Calculated properties

compound	symmetry	system	method	remark	result
the aqueous conversion of [Cu(C2H3O2)2(H2O)3] (square pyramidal, doublet, ligand bound by 2 carboxyl O) to [Cu(C2H3O2)2(H2O)2] (square pyramidal, doublet, ligand bound by 3 carboxyl O)	-	balanced by liquid water; ligand, in any protonation state: acetate	ωB97M-V/SMD//B3LYP-D4 with no outer waters	not checked against measurements	standard Gibbs energy change at 25 °C -2.6 kJ/mol
wurtzite Al0.67Sc0.33N with Hf on 2.08% of the cation sites and C on 2.08% of the anion sites	-	fully relaxed, single Al31Sc16HfCN47 SQS, single domain	PBEsol	the same calculation in r2SCAN+rVV10 missed its lab check	piezoelectric constant d33 36.7 pm/V; piezoelectric constant d31 -12.7 pm/V; piezoelectric constant d15 -2.1 pm/V; piezoelectric constant d33,f of a clamped film (along c) 17.22 pm/V
(11-20) 180° domain wall in wurtzite Al0.583Sc0.417N	-	armchair IDB, one random alloy configuration, 240 sites	r²SCAN+rVV10	-	mean bond length of Al (inside a domain) 1.915 Å; mean bond length of Sc (inside a domain) 2.096 Å; mean bond length of Al (at the wall) 1.912 Å; mean bond length of Sc (at the wall) 2.111 Å
reaction Cu(hfac)2(g) + 2 Al(CH3CH(CH2)CH3)3(g) → CuAl2(s) + 3/2 CF3CHCHC(CF3)O(g) + 6 CH3C(CH2)CH3(g) + HCHO(g) + 3/2 CO(g) + 3 HF(g)	-	hfac: hexafluoroacetylacetonate	rev-vdW-DF2	this method missed its lab check, putting depositions too far uphill	electronic reaction energy 3.98 eV; reaction free energy with each gas at 1 bar (200 °C) -4.53 eV; reaction free energy with each gas at 1 bar (300 °C) -6.15 eV; reaction free energy with each gas at 1 bar (400 °C) -7.77 eV
the gas-phase dissociative ionization e⁻ + SiH2I2 → SiH2I⁺ + I + 2 e⁻	-	-	B2GP-PLYP-D3(BJ)//ωB97X-D3(BJ)	not checked against measurements	thermochemical threshold energy at 0 K 10.62 eV
Ru(PF3) + H⁻ channel of DEA to gaseous RuH(PF3)	-	-	ωB97M-V//ωB97X-D3(BJ)	not checked against measurements	thermochemical threshold energy at 0 K 2.05 eV
aqueous-phase hydrolysis of the Si-O linkage by water in the Si(OSiH3)F2-OSiH3 cluster representing SiO2	-	+3 explicit H2O, pure H2O, associative	r²SCAN-D4/SMD//B3LYP-D4	this method missed its lab check; the change with temperature is unreliable	log10 of the Eyring rate per bond in s⁻¹ (80 °C, in pure water) 5.3; log10 of the Eyring rate per bond in s⁻¹ (160 °C, in pure water) 5.2
bcc W(110) roughened by 0.25 monolayer of its own atoms on random lattice sites	-	mean over 2 configurations, 114 Å² surface unit cell	r²SCAN + Boltzmann transport	this method missed its lab check	diffuseness 1 - p of electron scattering (share of drift momentum lost, 0 if specular) 0.680; added resistivity times thickness per surface of a thick film (averaged over current directions) 9.89 μΩ cm nm; added resistivity times thickness per surface of a thick film (current along [001]) 12.69 μΩ cm nm; added resistivity times thickness per surface of a thick film (current along [1-10]) 7.09 μΩ cm nm
wurtzite AlN alloyed with Lu at 25% of the cation sites	-	zero stress, one Al36Lu12N48 SQS supercell, coherent switching path through the planar layered-hexagonal structure	HSE06 on r²SCAN+rVV10 geometries	not checked against measurements	switching barrier 195.3 meV per formula unit
rutile SnO2	-	Ru on the Sn site (RuSn), lowest-energy configuration for each charge state	r²SCAN	the supercell may bias an open shell's anisotropy; not checked against measurements	lowest principal value of the elastic dipole (positive if it expands the crystal) (charge +1, Fermi level at the valence band top) -8.7 eV; middle principal value of the elastic dipole (positive if it expands the crystal) (charge +1, Fermi level at the valence band top) -7.2 eV; highest principal value of the elastic dipole (positive if it expands the crystal) (charge +1, Fermi level at the valence band top) -3.7 eV
monoclinic HfO2	P21/c	H–H defect pair (H_i–H_i), charge -1, spin 1/2, about Ci symmetry, nucleus: Hf with 7 O at 2.05 to 2.25 Å, 4.62 Å from the atom with the most spin, mean of 2 alike	HSE06	this charge is never the stable one	net spin on the atom (in its Voronoi cell) 0.006 electrons; net d spin on the atom (in its PAW sphere) 0.005 electrons
gas-phase reaction MoO2Cl2 → MoO2Cl + Cl	-	-	ωB97M(2)//PBE0-D3(BJ)	-	bond dissociation enthalpy at 298 K 413.4 kJ/mol